Calculated properties

According to r2SCAN, interstitial H in a stack of amorphous HfO2 and amorphous SiO2 between TiN(001) electrodes with 1.7 more O per nm² (4.0 Å from the electrode's outer plane at interface 1 (with the amorphous HfO2), in the amorphous HfO2, 8.6×10¹³ per cm²) (remark: one site in one model) has a defect-to-electrode electron transfer (Bader charge analysis) of -0.44, a QTAIM atomic charge of H of -0.52 e and a closest-neighbor bond length of the H atom, to Hf of 1.860 Å.